Calculated properties

DFT-PBEsol run on Hg2Cd4SeTe5 (space group Cm, monoclinic), under 2 GPa pressure (remark: doubtful: the gap is so narrow that the bands may be crossed or inverted) finished: computed band gap = 0.12 eV
r2SCAN+D3(BJ) run on C10H8N2 (space group P21/c, monoclinic), uniaxial strain ∥ [001]: +3% finished: energy relative to the unstrained cell = 0.203 meV/atom, uniaxial stress, positive in tension = 0.160 GPa
GW (G0W0 from PBEsol) run on In3MgCo (space group Pm-3m, cubic) finished: density of states within about 0.2 eV of the Fermi level = 0.588 states/eV per atom
SCAN run on ordered In0.2Al0.8As0.8Sb0.2 (space group I-4m2, tetragonal) finished: energy of formation = -0.44 eV per atom
rev-vdW-DF2 run on ordered Ge0.8Sn0.2S0.6Te0.4 (space group R3m, rhombohedral) finished: volume = 24.1 Å³ per atom
SevenNet-l3i5 (machine-learned potential) run on Hg2MgS3 (space group Cm, monoclinic), Cm-ordered finished: energy of formation = -0.54 eV per atom
DFT-PBEsol run on Ir2Tl5 (space group C2/c) finished: bulk modulus = 73 GPa
rVV10+SOC run on Pd8Zr3La3 (space group R3, rhombohedral) finished: density of states within about 0.4 eV of the Fermi level = 0.713 states/eV per atom
DFT-r2SCAN run on Sn4P5 (space group C2/m, monoclinic) finished: computed band gap = 0.00 eV
DFT-PBEsol run on MnZr2S4 (space group Fd-3m, cubic), antiferromagnetic order between adjacent (001) planes finished: volume = 20.1 Å³ per atom
SG4 run on FeMnNbHf (space group F-43m, cubic) finished: elastic constant C44 = 62.15 GPa, Poisson's ratio (Hill average) = 0.317, longitudinal speed of sound in a polycrystal = 5.443 km/s, transverse speed of sound in a polycrystal = 2.816 km/s, elastic Debye temperature = 386.2 K
DFT-r2SCAN run on RuTiBa2O6 (space group P4/mmm, tetragonal), 33% unlike-species pairs, P4/mmm ordering finished: density of states within about 0.4 eV of the Fermi level = 0.356 states/eV per atom, energy relative to the Fm-3m order = 31.86 meV/atom